Simulation summary

hexagonal Nb2CrFe3 (space group P6_3/mmc, No. 194) by MACE-MPA-0 (machine-learned potential) => cell volume per atom 13.4 Å^3/atom